We ran LDA on BiLaK2S4 (P2/m) (remark: doubtful) and found that its average electron effective mass is 0.39 m0.

We ran r²SCAN on GaAuZr (F-43m) and found that its average electron effective mass is 0.45 m0.

We ran vdW-DF2 on CaGeF6 (R-3m) and found that its average electron effective mass is 0.62 m0.

We ran r²SCAN on AlB3SbAs3 (Cm) and found that its average electron effective mass is 0.34 m0.

We ran revTPSS on Ca2SbI (R-3m) and found that its average electron effective mass is 0.39 m0.

When CaSiAs2 (I-42d) is calculated with PBEsol, the average electron effective mass is 0.45 m0.

When Ti2PbCaO6 (Pmm2) is calculated with LDA (remark: doubtful), the average electron effective mass is 0.88 m0.

When BaBO3 (P1) is calculated with PBEsol, the average electron effective mass is 0.93 m0.

We ran TASK on Ba4Se3Te (Pmmm) (remark: doubtful) and found that its average electron effective mass is 0.41 m0.

We ran LDA+SOC on BeNaAs (P4/nmm) (remark: doubtful) and found that its average electron effective mass is 0.46 m0.

When GaAlIn2S2TeSe (Pm) is calculated with LDA, the average electron effective mass is 0.28 m0.

When HfTeH2 (R-3m) is calculated with r2SCAN+rVV10 (remark: doubtful: the gap is so narrow that the bands may be inverted), the average electron effective mass is 0.41 m0.

We ran optPBE-vdW on SrCaSTe (R3m) and found that its average electron effective mass is 0.41 m0.

When Ca2Zn2AsS2Cl (Imm2) is calculated with r²SCAN, the average electron effective mass is 0.25 m0.

We ran HSE06 on Y2MgSiO6 (I4/m) and found that its average electron effective mass is 0.63 m0.

When BiSb3P4Se4 (P1) is calculated with TASK, the average electron effective mass is 0.41 m0.

When Sr2TeH2 (I4/mmm) is calculated with r²SCAN (remark: doubtful), the average electron effective mass is 0.42 m0.

We ran PBEsol on HgCd4S4Te (I-4m2) (remark: doubtful: the gap is so narrow that the bands may be inverted) and found that its average electron effective mass is 0.05 m0.

We ran WC on Li5NaCl3Br3 (P1) and found that its average electron effective mass is 0.44 m0.

When AgAuF6 (R-3) is calculated with r2SCAN+SOC, the average electron effective mass is 1.34 m0.

When Ti2SrCa2O7 (I4/mmm) is calculated with PBEsol, the average electron effective mass is 0.57 m0.

We ran LDA on Zn3SnSe3Te (P3m1) (remark: doubtful: the gap is so narrow that the bands may be inverted) and found that its average electron effective mass is 0.68 m0.

When MgGeAsP (I212121) is calculated with LDA (remark: doubtful), the average electron effective mass is 0.24 m0.

When YSc4InN6 (Pmmm) is calculated with PBEsol, the average electron effective mass is 0.27 m0.

When Ga2AlBAs4 (R3m) is calculated with TASK, the average electron effective mass is 0.12 m0.

We ran r²SCAN on Ag2InLi3At6 (P31m) (remark: doubtful) and found that its average electron effective mass is 0.66 m0.

When NbMg3SbO8 (R3m) is calculated with PBEsol, the average electron effective mass is 0.37 m0.

We ran LDA+SOC on MgSiPAs (I212121) and found that its average electron effective mass is 0.34 m0.

When Ba2YSbO6 (R-3) is calculated with HSE06, the average electron effective mass is 0.40 m0.

When Al2Ga2TeSSe4 (Pm) is calculated with PBEsol+D3(BJ) (remark: doubtful), the average electron effective mass is 0.41 m0.

When Cu3InS2 (C2/m) is calculated with LDA (remark: doubtful: the gap is so narrow that the bands may be inverted), the average electron effective mass is 0.36 m0.

When Zn2Ge2P2SbAs (P1) is calculated with LDA, the average electron effective mass is 0.03 m0.